Simulation summary

When Mn2Li2Si4O11 [P-1, triclinic] is calculated with r2SCAN+U, the modulus of rigidity is 41 GPa and the elastic modulus is 105 GPa. When VRb2O3 [Cmcm, orthorhombic] is calculated with r2SCAN+U, the modulus of rigidity is 29 GPa and the elastic modulus is 74 GPa. We ran r²SCAN on Hf5Sr24SiO36 [P-3, trigonal] and found that its modulus of rigidity is 53 GPa and its elastic modulus is 135 GPa. We ran r²SCAN on Hg3Dy [P63/mmc, hexagonal] and found that its modulus of rigidity is 19 GPa and its elastic modulus is 53 GPa. We ran r²SCAN on La3Ni6Ga2 [Im-3m] and found that its modulus of rigidity is 40 GPa and its elastic modulus is 103 GPa. When Cu2Ni5V [I4/mmm, tetragonal] is calculated with r²SCAN, the modulus of rigidity is 90 GPa and the elastic modulus is 237 GPa. When Ni2ZrGdAs2 [P63/mmc, hexagonal] is calculated with r²SCAN, the modulus of rigidity is 74 GPa and the elastic modulus is 188 GPa. We ran r2SCAN+rVV10 on PrLiP [P4/nmm, tetragonal] and found that its modulus of rigidity is 51 GPa and its elastic modulus is 123 GPa. When Ruddlesden-Popper HfSr2O4 [I4/mmm, tetragonal] is calculated with r2SCAN+rVV10, the modulus of rigidity is 79 GPa and the elastic modulus is 199 GPa. We ran r2SCAN+rVV10 on CaCdO2 [P4/mmm] and found that its modulus of rigidity is 71 GPa and its elastic modulus is 182 GPa. We ran r2SCAN+rVV10 on MoIn2O6 [P321, trigonal] and found that its modulus of rigidity is 60 GPa and its elastic modulus is 161 GPa. When AuCu3-type In3Sc is calculated with DFT-LDA, the modulus of rigidity is 29 GPa and the elastic modulus is 76 GPa. We ran r²SCAN on Na2MgC2O6 [R-3, rhombohedral] and found that its modulus of rigidity is 41 GPa and its elastic modulus is 105 GPa. We ran r²SCAN on CrTe5 [P2/m] and found that its modulus of rigidity is 14 GPa and its elastic modulus is 37 GPa. When Hg3Zr5 [I4/mcm, tetragonal] is calculated with r²SCAN, the modulus of rigidity is 46 GPa and the elastic modulus is 122 GPa. When Pb2CoLa6 [Fm-3m, cubic] is calculated with r²SCAN, the modulus of rigidity is 21 GPa and the elastic modulus is 54 GPa. When GaSmTe2 [P21/m, monoclinic] is calculated with r2SCAN+rVV10, the modulus of rigidity is 38 GPa and the elastic modulus is 93 GPa. We ran r²SCAN on Sr2Al6O11 [Pnnm] and found that its modulus of rigidity is 71 GPa and its elastic modulus is 178 GPa. When LiPdCu [P4mm] is calculated with r²SCAN, the modulus of rigidity is 32 GPa and the elastic modulus is 87 GPa. We ran r2SCAN+rVV10 on SrAg4Ga2 [I4/mmm] and found that its modulus of rigidity is 22 GPa and its elastic modulus is 61 GPa. When CaBaSi [Pnma, orthorhombic] is calculated with r²SCAN, the modulus of rigidity is 20 GPa and the elastic modulus is 51 GPa. When Ni2ZrSn [Fm-3m] is calculated with r²SCAN, the modulus of rigidity is 54 GPa and the elastic modulus is 147 GPa. When MnRuSb6 [C2/m] is calculated with r²SCAN, the modulus of rigidity is 48 GPa and the elastic modulus is 118 GPa. When SrTlCl3 [Pnma, orthorhombic] is calculated with r²SCAN, the modulus of rigidity is 8 GPa and the elastic modulus is 21 GPa. We ran r2SCAN+rVV10 on CuC3N3H4Cl [P-1, triclinic] and found that its modulus of rigidity is 11 GPa and its elastic modulus is 28 GPa. We ran r²SCAN on ZnRh5Sc2B2 [P4/mbm, tetragonal] and found that its modulus of rigidity is 90 GPa and its elastic modulus is 235 GPa. We ran r²SCAN on FeCo3S8 [R-3, rhombohedral] and found that its modulus of rigidity is 80 GPa and its elastic modulus is 198 GPa. We ran r2SCAN+rVV10 on K3OCl [Pnma, orthorhombic] and found that its modulus of rigidity is 10 GPa and its elastic modulus is 26 GPa. When Sc4Te2Se3 [C2/m, monoclinic] is calculated with r²SCAN, the modulus of rigidity is 39 GPa and the elastic modulus is 97 GPa. When Mn2As3O6Cl [P2/c] is calculated with r2SCAN+U+rVV10, the modulus of rigidity is 15 GPa and the elastic modulus is 39 GPa. When ruthenium monoboride [P-6m2, hexagonal] is calculated with r²SCAN, the modulus of rigidity is 193 GPa and the elastic modulus is 483 GPa. We ran r²SCAN on SnTa [P213, cubic] and found that its modulus of rigidity is 47 GPa and its elastic modulus is 129 GPa.